DFT results

Compound & Space group & System & Functional & Remark & ZPL (e⁻ capture at q = 0) [eV] & dFC (electron capture, initial charge state 0) [eV] & Average phonon energy ⟨ħω⟩ for electron trapping at a defect of charge 0 [meV] & Lower limit on the Huang–Rhys factor for electron capture by a center of charge 0 & Classical ΔEb for nonradiative electron capture at charge 0 [eV] & Vertical emission energy for radiative electron capture by the 0 state [eV] \\
\hline
cubic GaIn3O6 & Ia-3, cubic & substitutional Mg on the Ga site & r²SCAN with HSE06 band edges & further charges may be stable & 1.95 & 0.71 & 52 & 13.7 & 0.53 & 1.23 \\